Calculated properties

- CeNiZn2 in Cmcm: r²SCAN density of states at the Fermi energy 0.87 per eV per atom
- Sr2Rh5B4 in No. 69: r²SCAN density of states at the Fermi energy 0.41 per eV per atom
- Sc3Zr3CuTe2 in No. 189: r²SCAN density of states at the Fermi energy 0.62 per eV per atom
- Tl3Sc2VSe6 in C2/m: r2SCAN+rVV10 density of states at the Fermi energy 0.10 per eV per atom
- Y4PtSeS2 in No. 10: r²SCAN density of states at the Fermi energy 0.49 per eV per atom
- Y7Zr in Fm-3m: r²SCAN density of states at the Fermi energy 1.23 per eV per atom
- Ba2PdSi in No. 38: r²SCAN density of states at the Fermi energy 0.46 per eV per atom
- ordered AgGa0.5Al0.5 in No. 160: r²SCAN density of states at the Fermi energy 0.29 per eV per atom
- Eu2Ir2O7 in Fd-3m: r²SCAN density of states at the Fermi energy 1.07 per eV per atom
- Ca5Al3 in No. 140: r²SCAN density of states at the Fermi energy 0.59 per eV per atom
- Zr2NiGa2 in No. 12: r²SCAN density of states at the Fermi energy 0.75 per eV per atom
- Sc2Pd2In in Immm: r²SCAN density of states at the Fermi energy 0.57 per eV per atom
- Sc4Zn3Ge in No. 166: r²SCAN density of states at the Fermi energy 0.71 per eV per atom
- Y3MgIr3Zn2 in No. 38: r²SCAN density of states at the Fermi energy 0.45 per eV per atom
- Ba2ZnIn4Al3 in No. 115: r²SCAN density of states at the Fermi energy 0.31 per eV per atom
- HfNbSb in No. 62: r²SCAN density of states at the Fermi energy 0.45 per eV per atom